First-principles data

Within ensemble Monte Carlo (on r2SCAN's valleys corrected by HSE06), SrMg2As2 in P-3m1 is found to have a maximum drift velocity of electrons of 1.14 10⁷ cm/s, a field at which electrons reach 90% of their maximum velocity of 91 kV/cm, an electron mobility along the field by Monte Carlo of 150 cm²/(V s), a mean energy of electrons at 100 kV/cm of 0.152 eV, a mean velocity of electrons over their first 50 nm at 100 kV/cm of 1.06 10⁷ cm/s and a drift velocity of electrons at 100 kV/cm of 1.08 10⁷ cm/s.
Within ensemble Monte Carlo (on r2SCAN's valleys corrected by HSE06, with an input set by hand), Y₂MgTe₄ in Fd-3m (bands: hse06, direction: fastest, kelvin: 300, field: 100, length: 50, mass: 0.5) (remark: with an input chosen by hand) is found to have a maximum drift velocity of electrons of 0.78 10⁷ cm/s, a field at which electrons reach 90% of their maximum velocity of 120 kV/cm, a field at the electrons' peak velocity of 160 kV/cm, a fall of the electrons' velocity between the field of its maximum and twice that field of 28 %, a drift velocity of electrons at 100 kV/cm of 0.60 10⁷ cm/s and a mean energy of electrons at 100 kV/cm of 0.100 eV.
Ag₂CdGeS₄ in I-4 (bands: hse06, direction: fastest, kelvin: 300, field: 100, length: 50) was studied in ensemble Monte Carlo (on r2SCAN's valleys corrected by HSE06), where its maximum drift velocity of electrons equals 1.72 10⁷ cm/s, its field at which electrons reach 90% of their maximum velocity equals 36 kV/cm, its field at the electrons' peak velocity equals 49 kV/cm, its fall of the electrons' velocity between the field of its maximum and twice that field equals 29 %, its drift velocity of electrons at 100 kV/cm equals 1.21 10⁷ cm/s and its mean energy of electrons at 100 kV/cm equals 0.639 eV.
Ba₂CdAs₂ in Cmc2₁ (bands: hse06, direction: fastest, kelvin: 300, field: 100, length: 50, height: 0.2) was studied in ensemble Monte Carlo (on r2SCAN's valleys corrected by HSE06, with an input set by hand) (remark: with an input chosen by hand), where its maximum drift velocity of electrons equals 0.80 10⁷ cm/s, its field at which electrons reach 90% of their maximum velocity equals 14 kV/cm, its field at the electrons' peak velocity equals 19 kV/cm, its fall of the electrons' velocity between the field of its maximum and twice that field equals 30 % and its electron mobility along the field by Monte Carlo equals 620 cm²/(V s).
Within ensemble Monte Carlo (on r2SCAN's valleys corrected by HSE06, with an input set by hand), chalcopyrite lithium aluminum telluride (bands: hse06, direction: fastest, kelvin: 300, field: 100, length: 50, height: 0.28) (remark: with an input chosen by hand) is found to have a maximum drift velocity of electrons of 0.88 10⁷ cm/s, a field at which electrons reach 90% of their maximum velocity of 76 kV/cm, a field at the electrons' peak velocity of 110 kV/cm, a fall of the electrons' velocity between the field of its maximum and twice that field of 21 %, a drift velocity of electrons at 100 kV/cm of 0.87 10⁷ cm/s and a mean energy of electrons at 100 kV/cm of 0.138 eV.
calcite-type gallium borate in R-3c was studied in ensemble Monte Carlo (on r2SCAN's valleys corrected by HSE06), where its maximum drift velocity of electrons equals 2.02 10⁷ cm/s, its field at which electrons reach 90% of their maximum velocity equals 860 kV/cm, its electron mobility along the field by Monte Carlo equals 80 cm²/(V s), its mean energy of electrons at 20 kV/cm equals 0.041 eV, its mean velocity of electrons over their first 50 nm at 20 kV/cm equals 0.14 10⁷ cm/s and its drift velocity of electrons at 20 kV/cm equals 0.151 10⁷ cm/s.
K2MgTe2 in Ibam (bands: hse06, direction: fastest, kelvin: 300, field: 100, length: 50, height: 0.22) was studied in ensemble Monte Carlo (on r2SCAN's valleys corrected by HSE06, with an input set by hand) (remark: with an input chosen by hand), where its maximum drift velocity of electrons equals 0.62 10⁷ cm/s, its field at which electrons reach 90% of their maximum velocity equals 51 kV/cm, its field at the electrons' peak velocity equals 69 kV/cm, its fall of the electrons' velocity between the field of its maximum and twice that field equals 26 %, its drift velocity of electrons at 100 kV/cm equals 0.54 10⁷ cm/s and its mean energy of electrons at 100 kV/cm equals 0.224 eV.
perovskite strontium germanate (bands: hse06, direction: fastest, kelvin: 300, field: 300, length: 50, alpha: 0.26) was studied in ensemble Monte Carlo (on r2SCAN's valleys corrected by HSE06, with an input set by hand) (remark: with an input chosen by hand, with imaginary phonons left out, still rising where the simulation ends), where its maximum drift velocity of electrons equals 3.07 10⁷ cm/s.
MgCdSi₂P₄ in I-4 (bands: hse06, direction: fastest, kelvin: 300, field: 100, length: 50, height: 0.19) was studied in ensemble Monte Carlo (on r2SCAN's valleys corrected by HSE06, with an input set by hand) (remark: with an input chosen by hand), where its maximum drift velocity of electrons equals 1.18 10⁷ cm/s, its field at which electrons reach 90% of their maximum velocity equals 39 kV/cm, its fall of the electrons' velocity between the field of its maximum and twice that field equals 11 %, its drift velocity of electrons at 100 kV/cm equals 1.11 10⁷ cm/s, its mean energy of electrons at 100 kV/cm equals 0.255 eV and its mean velocity of electrons over their first 50 nm at 100 kV/cm equals 1.48 10⁷ cm/s.
AgMgInSe₃ in C222₁ (bands: hse06, direction: fastest, kelvin: 300, field: 100, length: 50) was studied in ensemble Monte Carlo (on r2SCAN's valleys corrected by HSE06), where its maximum drift velocity of electrons equals 1.72 10⁷ cm/s, its field at which electrons reach 90% of their maximum velocity equals 25 kV/cm, its mean velocity of electrons over their first 50 nm at 100 kV/cm equals 3.04 10⁷ cm/s and its electron mobility along the field by Monte Carlo equals 780 cm²/(V s).
CsMg₄P₃ in P4/mmm (bands: hse06, direction: fastest, kelvin: 300, field: 100, length: 50, height: 0.6) was studied in ensemble Monte Carlo (on r2SCAN's valleys corrected by HSE06, with an input set by hand) (remark: with an input chosen by hand), where its maximum drift velocity of electrons equals 1.294 10⁷ cm/s, its field at which electrons reach 90% of their maximum velocity equals 130 kV/cm, its fall of the electrons' velocity between the field of its maximum and twice that field equals 16 %, its drift velocity of electrons at 100 kV/cm equals 0.94 10⁷ cm/s, its mean energy of electrons at 100 kV/cm equals 0.096 eV and its mean velocity of electrons over their first 50 nm at 100 kV/cm equals 0.86 10⁷ cm/s.
wurtzite GaN in P63mc (bands: hse06, direction: fastest, kelvin: 300, field: 100, length: 50) was studied in ensemble Monte Carlo (on r2SCAN's valleys corrected by HSE06), where its maximum drift velocity of electrons equals 3.24 10⁷ cm/s, its field at which electrons reach 90% of their maximum velocity equals 130 kV/cm, its field at the electrons' peak velocity equals 190 kV/cm, its fall of the electrons' velocity between the field of its maximum and twice that field equals 36 %, its drift velocity of electrons at 100 kV/cm equals 2.59 10⁷ cm/s and its mean energy of electrons at 100 kV/cm equals 0.119 eV.